Simulation summary

ScSbTe [Pnma, no. 62] by GGA-PBEsol -> DOS within ~0.4 eV of EF 0.125 states/eV per atom, arithmetic mean of the Voigt and Reuss shear moduli 42.65 GPa, Young's modulus (Voigt–Reuss–Hill average) 106.4 GPa, Poisson's ratio (Voigt–Reuss–Hill average) 0.247, polycrystalline longitudinal sound velocity 4.371 km/s, vt (polycrystal) 2.533 km/s
SrNi2Si2N [I4/mmm], neutral N vacancy, 30-atom cell, from the pure elements by SevenNet-l3i5 (machine-learned potential) -> E_form 1.54 eV